Computed values

Calculations on As_In near the Al₂O₃/In-terminated InAs(001) interface (6.8 Å into the InAs from interface 1, the upper cation-terminated (001) face of InAs against Al2O3, at a site bonded to 4 As) with HSE06 (remark: one site in one model) yield a net spin moment (charge state +2) of 0.00 μB, a length of the As atom's shortest bond, to As (charge state +2) of 2.475 Å and an intrinsic atomic orbital (IAO) charge of the As atom (charge state +2) of 0.33 e.